Simulation summary

HSE06 run on PaOF3 (space group P2/m) finished: calculated direct gap Eg^dir = 5.30 eV
PBE run on LaRh3 (space group R-3m) finished: crystal density = 10.09 g/cc, E_compound − E_competing phases = 2 meV atom⁻¹, E_coh = 5.86 eV atom⁻¹, N(EF) = 1.10 per eV per atom
r2SCAN run on Cu3 Mn1 S2 Se2 (space group Cmm2) finished: calculated direct gap Eg^dir = 0.14 eV
r2SCAN+rVV10 run on C2 Cr1 Li1 N4 (space group C2/c) finished: V/N = 10.0 A^3/atom
r2SCAN run on Ag2 Ba1 Se2 (space group I4/mmm) finished: V/N = 25.1 A^3/atom
HSE06 run on F6 K1 Rb2 Sc1 (space group P2_1/c) finished: calculated VBM–CBM gap = 8.74 eV
HSE06 run on Eu2 O1 Rb2 Te2 (space group I4/mmm) finished: V/N = 34.0 A^3/atom
G0W0 from r2SCAN (with r2SCAN's spin-orbit coupling added) run on Au1 Br6 Cs2 Lu1 (space group Fm-3m) finished: calculated direct bandgap Eg,dir (G0W0 with SOC) = 3.72 eV, lowest direct bandgap relative to the fundamental bandgap (one-shot GW with spin-orbit interaction) = 0.47 eV
r2SCAN run on Hg1 Mg1 O6 Se2 (space group P2_1/c) finished: formation enthalpy = -1.24 eV atom⁻¹
r2SCAN run on spinel magnesium manganese(III) oxide (space group I4_1/amd) finished: formation enthalpy = -2.36 eV atom⁻¹
r2SCAN run on Cl4 Li2 V1 (space group Cmmm) finished: formation enthalpy = -1.92 eV atom⁻¹
r2SCAN+U run on Li2FeSiO4 (space group I-42m) finished: crystal density = 3.27 g/cc, E_compound − E_competing phases = 14 meV atom⁻¹
r2SCAN run on Ba2 Bi1 O6 Y1 (space group I4/m) finished: crystal density = 7.00 g/cc, E_compound − E_competing phases = -109 meV atom⁻¹, E_coh = 5.43 eV atom⁻¹
r2SCAN run on Mg1 Sc1 Tl1 (space group P6_3/mmc) finished: crystal density = 6.80 g/cc, E_compound − E_competing phases = 17 meV atom⁻¹, E_coh = 2.89 eV atom⁻¹, N(EF) = 0.51 per eV per atom
r2SCAN+D4 run on Bi3Sb (space group Cmc21), no spin finished: crystal density = 8.98 g/cc, N(EF) = 0.135 per eV per atom
r2SCAN run on KBiO2 (space group C2/c) finished: r2SCAN high-frequency relative permittivity = 3.95